Computed values

CuTi2C (P6_3/mmc, #194) was studied in MS-B86bl, where its formation energy from the elements equals -0.4 eV/atom.
AgCuV10 (C2/m, #12) was studied in r²SCAN+SOC, where its formation energy from the elements equals 0.1 eV/atom.
Within PBEsol, ZnBaOSe (Cmcm, #63) is found to have a formation energy from the elements of -1.8 eV/atom.
ZrSc2Ba3O9 (P-3m1, #164) was studied in MACE-MPA-0 (machine-learned potential), where its formation energy from the elements equals -3.1 eV/atom.
SnPtSeS2 (C2/m, #12) was studied in r²SCAN+rVV10, where its formation energy from the elements equals -0.5 eV/atom.
RhCu3Sc2Si4 (C222, #21) was studied in PET-OMat-S (machine-learned potential), where its formation energy from the elements equals -0.6 eV/atom.
Within optB88-vdW, Pd2CsH (Fd-3m, #227) is found to have a formation energy from the elements of -0.3 eV/atom.
GaAu2MgBa (I-4m2, #119) was studied in MS-PBEl, where its formation energy from the elements equals -0.7 eV/atom.
Within SCAN, AlAgTa2 (I4/mmm, #139) is found to have a formation energy from the elements of 0.0 eV/atom.
Ni2NbZr2 (Immm, #71) was studied in HSE06, where its formation energy from the elements equals -0.2 eV/atom.
ordered InAs0.4Sb0.6 (R3m, #160) was studied in r²SCAN+D4, where its formation energy from the elements equals -0.3 eV/atom.
RbScGeBr6 (P312) was studied in PBEsol, where its formation energy from the elements equals -1.5 eV/atom.